| Formula | System | Method | Remark | Result |
|---|---|---|---|---|
| interstitial H near the interface of SiO2 on the polar faces of 4H-SiC | 4.7 Å into the 4H-SiC from interface 2, the C face, (000-1), of 4H-SiC against SiO2, bonded to 1 C + 1 Si at charge +1, bonded to 3 Si at charge -1 | hybrid DFT (HSE06) | one site in one model | net spin moment (charge state +1) 0.00 μB; length of the H atom's shortest bond, to C (charge state +1) 1.111 Å; intrinsic atomic orbital (IAO) charge of the H atom (charge state +1) 0.26 e |
| W substituting for Ga together with added F near the amorphous SiO2/amorphous InGaZnO4 interface (structural model 2) | 4.0 Å deep in a-InGaZnO4, measured from interface 1 | hybrid DFT (HSE06) | one site in one model | net spin moment (charge state +2) 0.00 μB |
| an O vacancy with 2 N in place of 2 O beside it near the interface of amorphous Al2O3 on amorphous InGaZnO4 | 2.4 Å into the amorphous InGaZnO4 from interface 1 | hybrid DFT (HSE06) | one site in one model; the defect moves or rebonds away from this site | net spin moment (charge state +2) 0.00 μB |
| regular Si-Si bond with added F near the interface of SiO2 on Si(001) | 0.2 Å deep in a-SiO2, measured from interface 2 | hybrid DFT (HSE06) | one site in one model; the passivant doesn't stay bonded at the defect | net spin moment (charge state -1) 0.00 μB; length of the F atom's shortest bond, to Si (charge state -1) 1.672 Å; intrinsic atomic orbital (IAO) charge of the F atom (charge state -1) -0.59 e |